At the PBE0 level, Mg3Al2Si3O12 (space group Ia-3d) shows a calculated least direct gap of 7.87 eV. Experimentally, it has a band gap of 8.7 eV (pyrope, 300 K, normal-incidence specular reflectance).